Computed values

- Al₂Na₇Sb₅ (P2₁/m), (100) facet: DFT-r2SCAN (remark: on (100), next to Na and Sb) dissociative adsorption barrier of gas-phase H₂ (r2SCAN) 0.63 eV, r2SCAN transition-state energy for H₂ dissociation 0.63 eV, r²SCAN co-adsorption energy of adjacent H₂ fragments 0.47 eV
- InCu₃Te₄ (I4̄2m), (102) facet: DFT-r2SCAN (remark: on (102), nearest to Te) dissociative adsorption barrier of gas-phase H₂ (r2SCAN) 0.83 eV, r2SCAN transition-state energy for H₂ dissociation 0.83 eV, r²SCAN co-adsorption energy of adjacent H₂ fragments 0.53 eV
- In₄CuLi (I4/mcm), (110) facet: DFT-r2SCAN (remark: on the second side of (110), next to Cu) dissociative adsorption barrier of gas-phase H₂ (r2SCAN) 0.66 eV, dissociation barrier of adsorbed H₂ (r2SCAN) 0.73 eV, r2SCAN transition-state energy for H₂ dissociation 0.66 eV
- NiYSi (Pnma), (101) facet: DFT-r2SCAN (remark: on (101), with the saddle 0.07 eV below the gas) dissociative adsorption barrier of gas-phase H₂ (r2SCAN) 0 eV
- B2 RhY (Pm3̄m), (110) facet: the study of a molecule's splitting in DFT (r²SCAN, on a path from the gas that only a learned potential relaxed) (remark: on (110)) dissociative adsorption barrier of gas-phase H₂ (r2SCAN) 0 eV
- Cu₂GdO₄ (C2/c), (111) facet: DFT-r2SCAN (remark: on (111), with the saddle 0.29 eV below the gas) dissociative adsorption barrier of gas-phase H₂ (r2SCAN) 0 eV
- SnK₂S₂ (P2₁/c), (100) facet: DFT-r2SCAN (remark: on (100), nearest to S and Sn) dissociative adsorption barrier of gas-phase H₂ (r2SCAN) 1.297 eV, r2SCAN transition-state energy for H₂ dissociation 1.30 eV
- Ru₃Y₂Ge₅ (Ibam), (101) facet: the study of a molecule's splitting in DFT (r²SCAN, on a path from the gas that only a learned potential relaxed) (remark: on (101)) dissociative adsorption barrier of gas-phase H₂ (r2SCAN) 0 eV
- Al₂Zr₄S (C2/m), (311̄) facet: the study of a molecule's splitting in DFT (r²SCAN, on a path from the gas that only a learned potential relaxed) (remark: on (31−1)) dissociative adsorption barrier of gas-phase H₂ (r2SCAN) 0 eV
- CdAs₂ (P4₁2₁2), (001) facet: DFT-r2SCAN (remark: on (001), next to As and Cd) dissociative adsorption barrier of gas-phase H₂ (r2SCAN) 1.066 eV, r²SCAN co-adsorption energy of adjacent H₂ fragments 0.42 eV, r2SCAN transition-state energy for H₂ dissociation 1.07 eV
- perovskite VSrO₃, (100) facet: DFT-r2SCAN (remark: on the SrO side of (100), next to O and Sr) dissociative adsorption barrier of gas-phase H₂ (r2SCAN) 0.205 eV, dissociation barrier of adsorbed H₂ (r2SCAN) 0.31 eV, r2SCAN transition-state energy for H₂ dissociation 0.21 eV, r²SCAN co-adsorption energy of adjacent H₂ fragments 0.18 eV
- AgYTe₂ (P4̄2₁m), (100) facet: DFT-r2SCAN (remark: on (100), next to Ag, Te and Y) dissociative adsorption barrier of gas-phase H₂ (r2SCAN) 1.335 eV, dissociation barrier of adsorbed H₂ (r2SCAN) 1.53 eV, r2SCAN transition-state energy for H₂ dissociation 1.34 eV, r²SCAN co-adsorption energy of adjacent H₂ fragments 0.96 eV